## N₂Nb₂OS in P1̄, no. 2
r2SCAN+D3(BJ)-ATM results
ΔH_mix relative to NbNO (P21/c) and NbNS (P21/c): 54.85 meV per atom